LAK on r2SCAN+rVV10 geometries gives 2H-stacked MoS₂ (P63/mmc) in which tungsten substitutes for 4.17% of the molybdenum atoms (impurity density 7.7×10²⁰ cm⁻³) (bulk layered crystal, periodic array of neutral dopants, at the undoped r2SCAN+rVV10 lattice, no spin-orbit coupling) (remark: not checked against measurements) a K electron valley energy relative to the conduction band bottom in the undoped host of 0.039 eV and a doping-induced change in the energy of the K electron valley above the conduction band edge of 0.011 eV.
LAK on r2SCAN+rVV10 geometries gives Se-substituted 2H-MoTe₂ (P63/mmc, 6.25% of the Te sublattice, 1.6×10²¹ dopants/cm³) (bulk layered crystal, periodic array of neutral dopants, at the undoped r2SCAN+rVV10 lattice, no spin-orbit coupling) (remark: not checked against measurements) a K electron valley energy relative to the conduction band bottom in the undoped host of 0.171 eV, a doping-induced change in the energy of the K electron valley above the conduction band edge of -0.046 eV, an E_VBM − Ev(K) in the undoped host of 0.025 eV and a change on doping in the depth of the valence valley at K below the valence band edge of 0.047 eV.
r2SCAN on r2SCAN+rVV10 geometries predicts that 2H-stacked MoS₂ (P63/mmc) in which zirconium substitutes for 4.17% of the molybdenum atoms (impurity density 7.7×10²⁰ cm⁻³) (bulk layered crystal, periodic array of neutral dopants, at the undoped r2SCAN+rVV10 lattice, no spin-orbit coupling) (remark: not checked against measurements; its carriers just fill a band of the ordered array, and might be free in a random alloy) has a K electron valley energy relative to the conduction band bottom in the undoped host of 0.064 eV and a doping-induced change in the energy of the K electron valley above the conduction band edge of 0.027 eV.